Simulation summary

fluorinated β-Ga2O3(010), with 2.9 terminal F and 8.7 bridging F per nm², etch step HCl(g) → Cl (on 1 Ga) + H (on 1 F) (HCl splitting its H-Cl bond, starting over Ga and O), 1.37 nm² cell by r2SCAN+rVV10 (remark: the path only exchanges a proton, and ends with the molecule whole; the surface is metastable, as it has a lower form) -> Cl-H distance at the transition state (a bond that the reaction breaks) 1.46 Å, lower bound on the transition state's imaginary frequency 414 cm-1
H-terminated Si₀.₅Ge₀.₅(001)-(2×1) apart from the reaction site, reaction Cl* + H* → HCl(g) (recombinative desorption) at neighbouring atoms of two dimers in one row (Si-Cl and Si-H), 2.46 nm² cell by r2SCAN+rVV10 (remark: one random arrangement of the alloy) -> Cl-H distance at the transition state (a bond that the reaction forms) 1.35 Å, Si-H distance at the transition state (a bond that the reaction breaks) 2.20 Å, Si-Cl distance at the transition state (a bond that the reaction breaks) 3.77 Å, lower bound on the transition state's imaginary frequency 144 cm-1
Si(001)-2×1:H (otherwise fully H-covered) at −1.5% in-plane strain, reaction Cl* + H* → HCl(g) (recombinative desorption) at the two atoms of one dimer (Si-Cl and Si-H), 2.29 nm² cell by r2SCAN+rVV10 (remark: the saddle may be that of another motion) -> Cl-H distance at the transition state (a bond that the reaction forms) 1.28 Å, Si-H distance at the transition state (a bond that the reaction breaks) 3.93 Å, Si-Cl distance at the transition state (a bond that the reaction breaks) 2.92 Å, lower bound on the transition state's imaginary frequency 125 cm-1
otherwise H-covered Si(001)-2×1, with one C atom just under the site, reaction Cl* + H* → HCl(g) (recombinative desorption) at neighbouring atoms of two dimers in one row (Si-Cl and Si-H), 2.36 nm² cell by r2SCAN+rVV10 (remark: the saddle may be that of another motion) -> Cl-H distance at the transition state (a bond that the reaction forms) 1.36 Å, Si-H distance at the transition state (a bond that the reaction breaks) 2.21 Å, Si-Cl distance at the transition state (a bond that the reaction breaks) 3.75 Å, lower bound on the transition state's imaginary frequency 18 cm-1